Mg at the [1-10]-tilt Σ11 (113) symmetric grain boundary in fcc Ir, Ir-site substitution, solute areal density 1.17 nm⁻²
functional: DFT (r2SCAN)
nearest-neighbor Mg-Ir distance (shortest): 2.74 Å
Bader-analysis charge state of the magnesium solute (negative = electrons gained): 1.65 e
segregation-induced normal expansion of the grain boundary, relative to the undecorated boundary: 0.01 Å